DFT results

## Pt<sub>3</sub>Ni<sub>3</sub>Co<sub>4</sub> [Cmmm]
EAM (force field) results
speed of sound (shear waves, polycrystal): 2.030 km/s
Debye temperature derived from elastic moduli: 298.2 K

## Co<sub>4</sub>Rh [R-3m]
GGA-PBEsol results
a-axis length: 2.533 Å
c: 30.41 Å
density: 9.987 g/cm3
average nearest-neighbor distance ⟨d<sub>NN</sub>⟩: 2.451 Å
smallest interatomic separation: 2.430 Å